Calculated properties

Calculations on Na2CdI4 (space group I-42m) with HSE06 yield a calculated E_g (direct) of 4.234 eV. With DD-RSH-CAM, we obtain for Rb2H2S (space group C2/c) a calculated E_g (direct) of 5.832 eV. Calculations on Pb2 Se4 Te1 Zn3 (space group R3m, #160) with r²SCANh yield a calculated E_g (direct) of 1.360 eV. With TASK, we obtain for Ga4 Mg1 O7 (space group C2/c, #15) (1.5 GPa) a calculated E_g (direct) of 4.692 eV. With HSE06, we obtain for Al1 Ga2 N1 P2 (space group I-4m2, #119) (+3% axial strain in the [001] direction) a calculated E_g (direct) of 1.289 eV. With vdW-DF-cx, we obtain for Nb1 Rh1 Sn1 (space group F-43m, #216) a calculated E_g (direct) of 0.874 eV. Calculations on Sb4SSe3Te2 (space group R3m) with HSE06+D3(BJ) yield a calculated E_g (direct) of 0.457 eV and a hole conductivity effective mass (directional harmonic mean) of 0.172 m_e. Calculations on ordered In0.375Ga0.625P0.25As0.75 (space group R3m, #160) (-0.8% (0001) biaxial strain) with CAM-B3LYP yield a calculated E_g (direct) of 2.986 eV, a strain energy per atom of 1.603 meV per atom and an average in-plane stress (σ_xx + σ_yy)/2 (tensile > 0) of -1.348 GPa. With DD-r²SCANH+SOC, we obtain for InAl3PSb3 (space group R3m) a calculated E_g (direct) of 0.904 eV. Calculations on ordered Ga0.5Al0.5N (space group Pmn2_1, #31) (biaxially strained by -4.5% in the (001) plane, cell otherwise fixed) with DD-RSH-CAM yield a calculated E_g (direct) of 5.463 eV. With DSH, we obtain for Ir3 Li3 Si2 Sn1 Ti3 (space group Imm2, #44) (+0.75% (100) biaxial strain) a calculated E_g (direct) of 1.815 eV. With GW (G0W0 from r²SCAN), we obtain for Ca1 Cd2 Li2 Te4 (space group C2/m, #12) a calculated E_g (direct) of 2.642 eV. Calculations on Ir1 Si1 Te1 (space group P2_1/c, #14) with B1WC yield a calculated E_g (direct) of 1.998 eV. With HSE06, we obtain for Ca2 F2 S1 (space group P-3m1, #164) a calculated E_g (direct) of 4.792 eV. Calculations on Br2 K1 (space group C2/m, #12) with PBE0-1/3 yield a calculated E_g (direct) of 4.850 eV. Calculations on Ba3 O9 Sr1 Ta2 (space group P-3m1, #164) (+1.2% (10-10) biaxial strain) with AM05 yield a calculated E_g (direct) of 3.524 eV. With HSE06, we obtain for ordered In0.4Al0.6Sb (space group R3m, #160) a calculated E_g (direct) of 1.250 eV. With HSE06, we obtain for Hg1 Li2 S2 Se2 Si1 (space group C2, #5) a calculated E_g (direct) of 2.587 eV. With M06-SX, we obtain for ordered BaS0.5Te0.5 (space group R-3m, #166) a calculated E_g (direct) of 2.651 eV. With evGW@r²SCAN, we obtain for Au1 C2 N3 (space group Cmcm, #63) (-1.2% (001) biaxial strain) a calculated E_g (direct) of 4.739 eV. Calculations on AlB2N3 (space group Cm) (-3% uniaxial strain along [100]) with HSE06 yield a calculated E_g (direct) of 4.720 eV. With PBE0, we obtain for Li2SrCaBi2 (space group P-3m1) a calculated E_g (direct) of 1.739 eV. Calculations on ordered Al0.5In0.5GaS2Se (space group P1, #1) (+0.8% axial strain in the [010] direction) with DD-RSH-CAM yield a calculated E_g (direct) of 2.239 eV. With r²SCAN+D3(BJ)-ATM, we obtain for Ca2 K1 O5 Ta1 (space group Immm, #71) a calculated E_g (direct) of 3.813 eV. Calculations on ordered Cs0.5Rb1.5S (space group P-4m2, #115) with TASK yield a calculated E_g (direct) of 4.576 eV. Experiment gives unstrained BeTe (F-43m) a smallest direct gap of 4.1 eV (298 K). Calculations on wurtzite beryllium telluride (-0.75% (11-20) biaxial strain) with vdW-DF3-opt1 yield a calculated E_g (direct) of 2.745 eV. With LDA, we obtain for In2TeSe (space group Cm) (+1% uniaxial strain along [010]) a calculated E_g (direct) of 0.732 eV. As measured, MgSe (zincblende, F-43m) at ambient pressure has a band gap of 4.0 eV. Calculations on magnesium selenide (MgSe) (space group P4_2/mnm, #136) (1.5 GPa) with MS2 yield a calculated E_g (direct) of 3.456 eV. Calculations on ordered TiSi0.5Ge0.5O4 (space group I-4m2, #119) with B3PW91 yield a calculated E_g (direct) of 4.635 eV. Calculations on PtNi3O6 (space group R3) with AM05 (remark: doubtful: the gap is so narrow that the bands may be crossed or inverted) yield a calculated E_g (direct) of 0.303 eV. Calculations on As1 Br6 Li2 Tl1 (space group R-3, #148) with RS-DDH yield a calculated E_g (direct) of 3.826 eV. Experiment gives CaO (NaCl structure, Fm-3m) a smallest direct gap of 6.88 eV (2 K, at X). With HSE06, we obtain for B3 calcium oxide a calculated E_g (direct) of 5.356 eV.